First-principles data

Task: estimate the DFT (r2SCAN) result for Ti2Nb6Ru (C2/m).
Answer: plasma energy 4.18 eV, rms electron group velocity at E$_F$ 3.22 ×10⁵ m/s, resistivity–mean free path product (ρλ) 9.89 ×10⁻¹⁶ Ω m², minimum plasma frequency 3.88 eV, ω$_p$,max 4.71 eV and best-axis ρλ 8.12 ×10⁻¹⁶ Ω m²

Task: estimate the DFT (r2SCAN) result for FePt (C2/m).
Answer: plasma energy 5.90 eV, rms electron group velocity at E$_F$ 5.31 ×10⁵ m/s, resistivity–mean free path product (ρλ) 9.49 ×10⁻¹⁶ Ω m², minimum plasma frequency 5.11 eV, ω$_p$,max 6.85 eV and best-axis ρλ 6.52 ×10⁻¹⁶ Ω m²

Q: What does DFT (r2SCAN) give for PtMgBa$_2$O$_6$ (Fm$\bar{3}$m, cubic)?
A: The plasma energy is 1.15 eV, the rms electron group velocity at E$_F$ is 1.78 ×10⁵ m/s, the resistivity–mean free path product (ρλ) is 74.5 ×10⁻¹⁶ Ω m² and the transport spin polarisation is -100 %.

Q: What does DFT (r2SCAN) give for Rh5B2 (C2/c)?
A: The plasma energy is 2.69 eV, the rms electron group velocity at E$_F$ is 1.82 ×10⁵ m/s, the resistivity–mean free path product (ρλ) is 13.6 ×10⁻¹⁶ Ω m², the minimum plasma frequency is 2.49 eV, the ω$_p$,max is 2.94 eV and the best-axis ρλ is 11.8 ×10⁻¹⁶ Ω m².

Task: estimate the DFT (r2SCAN) result for Al$_4$AgRhY$_2$ (Amm2, orthorhombic).
Answer: plasma energy 3.57 eV, rms electron group velocity at E$_F$ 4.82 ×10⁵ m/s, resistivity–mean free path product (ρλ) 20.1 ×10⁻¹⁶ Ω m², minimum plasma frequency 2.54 eV, ω$_p$,max 4.60 eV and best-axis ρλ 12.7 ×10⁻¹⁶ Ω m²

Task: estimate the DFT (r2SCAN) result for Ga$_2$MgY (P4/mmm, tetragonal).
Answer: plasma energy 5.44 eV, rms electron group velocity at E$_F$ 9.04 ×10⁵ m/s, resistivity–mean free path product (ρλ) 15.7 ×10⁻¹⁶ Ω m², minimum plasma frequency 5.37 eV, ω$_p$,max 5.59 eV and best-axis ρλ 14.2 ×10⁻¹⁶ Ω m²

Task: estimate the DFT (r2SCAN) result for RhScCa (P4/nmm, tetragonal).
Answer: plasma energy 2.66 eV, rms electron group velocity at E$_F$ 3.81 ×10⁵ m/s, resistivity–mean free path product (ρλ) 28.2 ×10⁻¹⁶ Ω m², minimum plasma frequency 2.47 eV, ω$_p$,max 2.75 eV and best-axis ρλ 28.0 ×10⁻¹⁶ Ω m²

Task: estimate the DFT (r2SCAN) result for CuIr$_2$Sc$_3$ (P4/mmm, tetragonal).
Answer: plasma energy 4.72 eV, rms electron group velocity at E$_F$ 6.01 ×10⁵ m/s, resistivity–mean free path product (ρλ) 13.9 ×10⁻¹⁶ Ω m², minimum plasma frequency 4.40 eV, ω$_p$,max 5.31 eV and best-axis ρλ 11.2 ×10⁻¹⁶ Ω m²

Q: What does DFT (r2SCAN) give for Fe2TaSn (Fm-3m)?
A: The plasma energy is 3.57 eV, the rms electron group velocity at E$_F$ is 4.84 ×10⁵ m/s and the resistivity–mean free path product (ρλ) is 19.8 ×10⁻¹⁶ Ω m².

Task: estimate the DFT (r2SCAN) result for InCuAu$_2$ (I$\bar{4}$m2, tetragonal).
Answer: plasma energy 7.87 eV, rms electron group velocity at E$_F$ 12.0 ×10⁵ m/s, resistivity–mean free path product (ρλ) 9.81 ×10⁻¹⁶ Ω m², minimum plasma frequency 7.22 eV, ω$_p$,max 8.17 eV and best-axis ρλ 9.36 ×10⁻¹⁶ Ω m²

Q: What does r²SCAN+rVV10 give for SbAs$_3$ (R$\bar{3}$m, rhombohedral)?
A: The plasma energy is 2.22 eV, the rms electron group velocity at E$_F$ is 6.24 ×10⁵ m/s, the resistivity–mean free path product (ρλ) is 66.0 ×10⁻¹⁶ Ω m², the minimum plasma frequency is 2.20 eV, the ω$_p$,max is 2.26 eV and the best-axis ρλ is 61.2 ×10⁻¹⁶ Ω m².

Q: What does r²SCAN+rVV10 give for Te3Se (Cmmm)?
A: The plasma energy is 10.11 eV, the rms electron group velocity at E$_F$ is 14.4 ×10⁵ m/s, the resistivity–mean free path product (ρλ) is 7.05 ×10⁻¹⁶ Ω m², the minimum plasma frequency is 9.96 eV, the ω$_p$,max is 10.33 eV and the best-axis ρλ is 6.87 ×10⁻¹⁶ Ω m².